DFT results

Compound, Case, Method, Remark, Distance from the attacked Nb to the leaving O [Å], Distance from the attacked Nb to the molecule's O [Å], Distance from the molecule's O to the transferred H [Å], Distance from the leaving O to the transferred H [Å]
amorphous Nb2O5, "reaction Nb-O + CH3OH → Nb-OCH3 + H-O of one molecule with one Nb-O bond, at one 1.83 Å bond picked as typical, with the attacked Nb bonded to 5 O, and the leaving O to 2 Nb at an angle of 136° to the bond, with the molecule beside it, before it reacts", r²SCAN+rVV10, a learned potential made the glass; other bonds change too, 1.83, 4.20, 0.99, 3.62